crystal, space group, case, functional, remark, result
B20 AlPt, P213, "(001) slab, 9.8 Å thick", PW91, -, DOS near EF (about ±0.2 eV) 0.288 states/eV per atom
rock-salt NTi, Fm-3m, "(001) slab, 19.1 Å thick", WC, -, DOS near EF (about ±0.2 eV) 0.411 states/eV per atom
AlIn2P3, P-3m1, -, DFT-r2SCAN, -, DOS near EF (about ±0.2 eV) 0.445 states/eV per atom
AgCu, P4/nmm, -, DFT (LDA), -, DOS near EF (about ±0.2 eV) 0.284 states/eV per atom; avg. Fermi velocity vF 10.79 10⁵ m/s
Ti, -, "thin (0001)-oriented layer, ≈9 Å thick, Ti → Nb substitution at the outermost Ti sites", DFT-PBEsol, -, DOS near EF (about ±0.2 eV) 1.756 states/eV per atom
Cl2Fe, P42/mnm, "(100) slab, 11.9 Å thick", DFT-PBE, not the ground state; doubtful, DOS near EF (about ±0.2 eV) 0.894 states/eV per atom
Co2NiSi6, I4/mmm, -, DFT-PBEsol, -, DOS near EF (about ±0.2 eV) 0.230 states/eV per atom
tetrataenite (FeNi), -, "(110) slab, 8.9 Å thick", vdW-DF2, -, DOS near EF (about ±0.2 eV) 0.861 states/eV per atom; near-EF spin polarization -68.92 %; maximum local spin moment 3.010 μB
CMoN2Nb3, I4mm, -, DFT-PBEsol, -, DOS near EF (about ±0.2 eV) 0.527 states/eV per atom
GaInO2, P3m1, "two-dimensional crystal, 2 monolayers", PBE+D3(BJ), -, DOS near EF (about ±0.2 eV) 0.125 states/eV per atom
TiZr, P-3m1, "(10-10) slab, 10.5 Å thick", DFT-PBEsol, -, DOS near EF (about ±0.2 eV) 1.509 states/eV per atom
S4TaW, Pm, "two-dimensional crystal, 2 monolayers", r²SCAN+D3(BJ), -, DOS near EF (about ±0.2 eV) 0.379 states/eV per atom
beta-As2BaZn2, I4/mmm, -, r²SCAN+D3(BJ), doubtful, DOS near EF (about ±0.2 eV) 0.026 states/eV per atom
Ti2CO, R-3m, -, PBE+U, -, DOS near EF (about ±0.2 eV) 0.394 states/eV per atom
C11b PdTi2, -, -, revPBE, -, DOS near EF (about ±0.2 eV) 0.618 states/eV per atom; avg. Fermi velocity vF 4.231 10⁵ m/s
AlNiRuTa, P4mm, "(110) slab, 4.3 Å thick", DFT-PBEsol, -, DOS near EF (about ±0.2 eV) 0.677 states/eV per atom
HfN2Ti, P4/mmm, "(110) slab, 6.6 Å thick", DFT (LDA), -, DOS near EF (about ±0.2 eV) 0.400 states/eV per atom
bcc K, -, "(111) slab, 7.6 Å thick", DFT-PBE, -, DOS near EF (about ±0.2 eV) 0.889 states/eV per atom
fluorite-type PtAl2, Fm-3m, "(111) surface, 17.0 Å film", PW91, -, DOS near EF (about ±0.2 eV) 0.418 states/eV per atom
AgAl, P-6m2, -, DFT-r2SCAN, -, DOS near EF (about ±0.2 eV) 0.217 states/eV per atom; avg. Fermi velocity vF 10.39 10⁵ m/s
CoCuNi, Imm2, "(100) slab, 6.2 Å thick", DFT-PBEsol, -, DOS near EF (about ±0.2 eV) 1.292 states/eV per atom; near-EF spin polarization -75.34 %; maximum local spin moment 1.853 μB
ClY, R-3m, -, r²SCAN+D3(BJ), -, DOS near EF (about ±0.2 eV) 1.810 states/eV per atom; avg. Fermi velocity vF 0.958 10⁵ m/s
AlAsGeSe, P4/mmm, "(110) slab, 16.4 Å thick", DFT-PBE, -, DOS near EF (about ±0.2 eV) 0.206 states/eV per atom
GeNi2Si, Pmc21, "(010) slab, 5.8 Å thick", DFT-PBEsol, -, DOS near EF (about ±0.2 eV) 0.648 states/eV per atom